crystal & case & theory & remark & ⁶⁹Ga quadrupole coupling constant [MHz] & quadrupole asymmetry parameter & site spin magnetisation (Voronoi-cell integration) [electrons] & spin-up minus spin-down s occupation in the atom's PAW sphere [electrons] & atomic p spin population ρp (PAW sphere) [electrons] & d-projected spin magnetization within the atom's PAW sphere [electrons] \\
\hline
GaN & Sn_Ga-Cd_Ga associate, charge +1, spin 1/2, about Cs symmetry, nucleus: Ga with 4 N at 1.93 to 1.95 Å, 1.95 Å from the atom with the most spin & HSE06 & - & 14.6 & 0.00 & -0.006 & -0.005 & -0.009 & 0.008 \\
monoclinic Ga2O3 & Sr_Ga center, charge 0, spin 1/2, on the Ga site with 6 O at a mean 2.00 Å, about C1 symmetry, nucleus: Ga with 4 O at 1.81 to 1.90 Å, 1.9 Å from the atom with the most spin & HSE06 & a lower, rearranged state exists & 26.4 & 0.54 & -0.004 & -0.004 & -0.007 & 0.004 \\